{"formula": "amorphous Al2O3 on amorphous InGaZn4O7", "case": "O atom (bonded to 3 Al at 1.80 to 1.90 Å; 1.9 Å from the defect's centre; 3.8 Å into the amorphous Al2O3 from the interface) at an O vacancy (charge +2; 5.1 Å into the amorphous Al2O3 from the interface) in a stack", "xc": "r2SCAN ΔSCF on HSE06 geometries", "remark": "atoms' shifts narrowly missed their lab check; one small model of the interface; includes a wider rearrangement of the stack", "core-level O 1s binding-energy shift (relative to the mean line inside the amorphous Al2O3 without the defect) [eV]": 2.02}
{"formula": "A-La2O3", "case": "nitrogen substituting for oxygen neighboring fluorine substituting for oxygen, charge 0, on the O site with 6 La at 2.73 Å and the O site with 4 La at 2.37 to 2.45 Å, atom: O with 4 La at 2.31 to 2.46 Å, 4.9 Å from the defect", "xc": "HSE06 ΔSCF on r2SCAN geometries", "remark": "such values missed their lab check", "core-level O 1s binding-energy shift (relative to the same site in the perfect crystal) [eV]": 0.12, "core-level O 1s binding-energy shift (relative to the mean over O's sites in the perfect crystal) [eV]": 0.25}